DFT results

Compound	Space group	Method	Bulk elastic modulus [GPa]
Hf₁₀PbSi	C2/m, No. 12	DFT (PBEsol)	113
Mg₆PtIn₂	P6̄2m, No. 189	MACE-MPA-0 (machine-learned potential)	41
CsCd₂	Imma, No. 74	PET-OMat-S (machine-learned potential)	11
Pb₂Sn₄Te₃Se₃	C2/m, No. 12	PET-OMAD-S (machine-learned potential)	44
NbVTa₂	Fm3̄m, No. 225	HSE06 hybrid DFT	198
ScIn₂N₃	P3̄m1, No. 164	SOGGA	194
BaTaNbO₆	Cm, No. 8	DFT (PBEsol)	91
LuInTa₂O₈	Cm, No. 8	DFT (PBEsol)	166
Ta₃V₂CN₄	P6̄m2, No. 187	PET-OMat-S (machine-learned potential)	332
MgCd4SSe4	R3m	PET-OMAD-S (machine-learned potential)	52
ordered Ga₀.₆₂₅In₀.₃₇₅P	P3m1, No. 156	GFN1-xTB (tight binding)	71
YAl	Pm3̄m, No. 221	r2SCAN meta-GGA	67
CuAgIn₂S₂Se₂	P1, No. 1	DFT (PBEsol)	63
Cs₂P₂S₅O	Imm2, No. 44	MACE-MPA-0+D3(BJ) (machine-learned potential)	12
PtPdGe₄	P4/mmm, No. 123	HSE06 hybrid DFT	119
Heusler HfPd₂Sn	Fm3̄m, No. 225	HSE06 hybrid DFT	162
CsZnP	P6₃/mmc, No. 194	DFT-LDA	43
Hf₃Ti₃MoW₂Cu₃	Imm2, No. 44	PET-MAD-S 1.6 (machine-learned potential)	145
AuInTe₄	C2/m, No. 12	HSE06 hybrid DFT	26
Mg2BrI3	Pm	rVV10	19
Au₆Ag	P4/mmm, No. 123	EAM (force field)	149
HfSn2S4Se2	Cm	PET-OMAD-S+D3(BJ) (machine-learned potential)	43
LaPd₂Al	R3̄m, No. 166	HSE06 hybrid DFT	88
RuCu₂Al₃	P4/mmm, No. 123	HSE06 hybrid DFT	148